Simulation summary

w-AlN, lithium substituting for aluminum (Li_Al), charge +1, spin 3/2, about C3v symmetry, nucleus: N with 3 Al at 1.87 Å and 1 Li at 2.01 Å, 3.28 Å from the atom with the most spin / r²SCAN on HSE06 geometries / ¹⁴N NQCC: 1.49 MHz / atomic spin population (Voronoi partitioning): 0.277 electrons
hexagonal GaN, pair made of germanium substituting for gallium and iron substituting for gallium (Ge_Ga–Fe_Ga), charge +1, spin 5/2, about Cs symmetry, nucleus: N with 3 Ga at 1.94 to 1.95 Å and 1 Fe at 1.95 Å, 1.95 Å from the atom with the most spin, mean of 2 alike / r²SCAN on HSE06 geometries / ¹⁴N NQCC: -0.74 MHz / atomic spin population (Voronoi partitioning): 0.195 electrons
β-Si3N4 (P63/m), vanadium (V, which isn't a vacancy) on Si's site, charge 0, spin 1/2, about Cs symmetry, nucleus: N with 2 Si at 1.71 to 1.72 Å and 1 V at 1.84 Å, 1.84 Å from the atom with the most spin, mean of 3 alike / r²SCAN on HSE06 geometries / ¹⁴N NQCC: 0.80 MHz / atomic spin population (Voronoi partitioning): -0.012 electrons
Si2N2O (Cmc21), Ni on Si's site, charge -2, spin 1, about C1 symmetry, nucleus: N with 2 Si at 1.64 to 1.65 Å and 1 Ni at 1.93 Å, 1.93 Å from the atom with the most spin / HSE06 (remark: the sign means little, as η is near 1) / ¹⁴N NQCC: 1.06 MHz / EFG asymmetry parameter η: 0.99
c-BN, pair made of hydrogen in an interstitial position and the boron vacancy (H_i–V_B), charge +1, spin 3/2, about C3v symmetry, nucleus: N with 3 B at 1.53 Å, with the most spin, mean of 3 alike / r²SCAN on HSE06 geometries (remark: a state with opposed spins is lower; not HSE06's ground state) / ¹⁴N NQCC: 2.54 MHz / atomic spin population (Voronoi partitioning): 0.623 electrons